Calculated properties

Calculations on EuCuBeSi2 [P4/nmm] with PBE yield a volumetric mass density of 5.91 g cm⁻³, an energy relative to competing phases of 31 meV per atom, a cohesive energy of the solid of 4.05 eV/atom and a total DOS at the Fermi energy of 0.43 per eV per atom.
With PBEsol, we obtain for orthorhombic Dy₂CuO₄ [Cmce] a volumetric mass density of 8.78 g cm⁻³ and a total DOS at the Fermi energy of 0.13 per eV per atom.
Calculations on cubic Sr₂CoTiO₆ [Fm3̄m] with r2SCAN+U yield a volumetric mass density of 5.59 g cm⁻³.
With r2SCAN+rVV10, we obtain for cubic MgSe [I4̄3m] a volumetric mass density of 2.62 g cm⁻³, an energy relative to competing phases of 175 meV per atom and a cohesive energy of the solid of 3.56 eV/atom. Measurements on MgSe (phase not stated) find a density of 4.21 g/cm³ and a cohesive energy of 3.43 eV per atom (heats of formation).
Calculations on orthorhombic Fe₂OF₃ [Amm2] with r2SCAN+U yield a volumetric mass density of 4.40 g cm⁻³ and an energy relative to competing phases of 29 meV per atom.
Calculations on cubic La₃IrI₃ [I4₁32] with r2SCAN+rVV10 yield a volumetric mass density of 6.64 g cm⁻³ and a cohesive energy of the solid of 4.95 eV/atom.
Calculations on monoclinic MnPtSe₃ [C2/m] with r2SCAN+rVV10 yield a volumetric mass density of 7.52 g cm⁻³ and a cohesive energy of the solid of 3.98 eV/atom.
With PBE, we obtain for orthorhombic Cs₂MgSiO₄ [Cmc2₁] a volumetric mass density of 4.02 g cm⁻³, an energy relative to competing phases of -13 meV per atom and a cohesive energy of the solid of 4.88 eV/atom.
Calculations on orthorhombic TaW₇H [Pmm2] with r²SCAN yield a volumetric mass density of 18.53 g cm⁻³, a cohesive energy of the solid of 7.34 eV/atom and a total DOS at the Fermi energy of 0.39 per eV per atom.
With PBE, we obtain for NaFeO3 [R-3] a volumetric mass density of 3.71 g cm⁻³ and a cohesive energy of the solid of 4.42 eV/atom.
Calculations on cubic FeCoOsGe [F4̄3m] with r²SCAN yield a volumetric mass density of 12.31 g cm⁻³, a cohesive energy of the solid of 5.38 eV/atom and a total DOS at the Fermi energy of 0.188 per eV per atom.
Calculations on trigonal RhCu₂ [P3̄m1] with r²SCAN yield a volumetric mass density of 10.25 g cm⁻³, an energy relative to competing phases of 43 meV per atom, a cohesive energy of the solid of 4.37 eV/atom and a total DOS at the Fermi energy of 0.66 per eV per atom.
With r²SCAN, we obtain for trigonal AgY₂PSe₂ [P3̄m1] a volumetric mass density of 5.53 g cm⁻³, an energy relative to competing phases of 96 meV per atom and a cohesive energy of the solid of 4.80 eV/atom.
With r²SCAN, we obtain for CsCuPdF5 [Imma] a volumetric mass density of 4.98 g cm⁻³, an energy relative to competing phases of 12 meV per atom and a cohesive energy of the solid of 3.65 eV/atom.
With r2SCAN+rVV10, we obtain for triclinic AlHSe [P1̄] a volumetric mass density of 3.53 g cm⁻³, an energy relative to competing phases of 8 meV per atom and a cohesive energy of the solid of 3.50 eV/atom.
With r2SCAN+U, we obtain for NiMnF6 [Pn-3] a volumetric mass density of 3.88 g cm⁻³ and an energy relative to competing phases of 11 meV per atom.
With r2SCAN+rVV10, we obtain for tetragonal Hg₂GeTe₄ [I4̄] a volumetric mass density of 7.17 g cm⁻³, an energy relative to competing phases of -17 meV per atom and a cohesive energy of the solid of 2.35 eV/atom.
Calculations on orthorhombic LaNbF₇ [Pmmn] with r2SCAN+rVV10 yield a volumetric mass density of 4.92 g cm⁻³, an energy relative to competing phases of 53 meV per atom and a cohesive energy of the solid of 5.70 eV/atom.
With PBE, we obtain for HgAl2O4 [Fd-3m] a volumetric mass density of 6.76 g cm⁻³ and a cohesive energy of the solid of 4.92 eV/atom.
Calculations on MgAlF5 [Immm] with r²SCAN yield a volumetric mass density of 3.07 g cm⁻³, an energy relative to competing phases of 46 meV per atom and a cohesive energy of the solid of 5.19 eV/atom.
Calculations on tetragonal Mn₂Ga₅ [P4/mbm] with PBE yield a volumetric mass density of 7.27 g cm⁻³, an energy relative to competing phases of 43 meV per atom, a cohesive energy of the solid of 3.10 eV/atom and a total DOS at the Fermi energy of 0.44 per eV per atom.
With r2SCAN+U, we obtain for monoclinic KNaFeO₃ [C2/c] a volumetric mass density of 3.40 g cm⁻³ and an energy relative to competing phases of -16 meV per atom.
With r²SCAN, we obtain for hexagonal V₂BS [P6₃/mmc] a volumetric mass density of 5.22 g cm⁻³, an energy relative to competing phases of 284 meV per atom, a cohesive energy of the solid of 5.46 eV/atom and a total DOS at the Fermi energy of 0.49 per eV per atom.
Calculations on orthorhombic Li₂TiTeO₆ [Pnn2] with PBE yield a volumetric mass density of 4.37 g cm⁻³, an energy relative to competing phases of 0 meV per atom and a cohesive energy of the solid of 4.95 eV/atom.
Calculations on tetragonal Ag₂SrSiS₄ [I4̄2m] with PBE yield a volumetric mass density of 4.26 g cm⁻³, an energy relative to competing phases of -12 meV per atom and a cohesive energy of the solid of 3.80 eV/atom. In experiments on it, the density is 4.379 g/cm³ (tetragonal, X-ray density).
Calculations on monoclinic Sr₂NbMoO₆ [P2₁/c] with r2SCAN+U yield a volumetric mass density of 5.83 g cm⁻³ and an energy relative to competing phases of -55 meV per atom.
Calculations on rhombohedral La₂ZnAl₃ [R3̄m] with r²SCAN yield a volumetric mass density of 5.35 g cm⁻³, a cohesive energy of the solid of 3.85 eV/atom and a total DOS at the Fermi energy of 0.466 per eV per atom.
With r²SCAN, we obtain for trigonal Lu₄O₅S [P3̄m1] a volumetric mass density of 9.66 g cm⁻³, an energy relative to competing phases of 49 meV per atom and a cohesive energy of the solid of 7.06 eV/atom.
Calculations on monoclinic AuIrTeBr₂ [C2/m] with r2SCAN+rVV10 yield a volumetric mass density of 8.04 g cm⁻³ and a cohesive energy of the solid of 3.64 eV/atom.
Calculations on tetragonal Mn₉Pd₁₀Pb [P4/mmm] with r²SCAN yield a volumetric mass density of 9.61 g cm⁻³ and a cohesive energy of the solid of 4.11 eV/atom.
With r²SCAN, we obtain for tetragonal CaGa₂ [I4₁/amd] a volumetric mass density of 4.42 g cm⁻³, an energy relative to competing phases of 40 meV per atom, a cohesive energy of the solid of 3.15 eV/atom and a total DOS at the Fermi energy of 0.50 per eV per atom.
Calculations on tetragonal CaFe₂Si₂ [I4/mmm] with r²SCAN yield a volumetric mass density of 4.42 g cm⁻³ and a total DOS at the Fermi energy of 0.39 per eV per atom.